Formula  Case  Functional  Remark  Electronic reaction energy [eV]  Reaction free energy with each gas at 1 bar (200 °C) [eV]  Reaction free energy with each gas at 1 bar (300 °C) [eV]  Reaction free energy with each gas at 1 bar (400 °C) [eV]
the reaction MoOCl4(g) + 4/3 NH3(g) → Mo(s) + 2/3 N2(g) + 1/2 O2(g) + 4 HCl(g)  -  rev-vdW-DF2  this method missed its lab check, putting depositions too far uphill  4.34  2.13  1.75  1.38
the reaction RuH2(PF3)4(g) + 1/2 O2(g) → Ru(s) + 4 PF3(g) + H2O(g)  -  optB88-vdW//rev-vdW-DF2  this method missed its lab check, putting depositions too far uphill  -0.28  -3.02  -3.56  -4.10
reaction Rh(C2H4)2(acac)(g) + 47/2 H2O2(g) → Rh(s) + 9 CO2(g) + 31 H2O(g)  acac: acetylacetonate  optB88-vdW//rev-vdW-DF2  this method missed its lab check, putting depositions too far uphill  -72.78  -83.28  -85.35  -87.36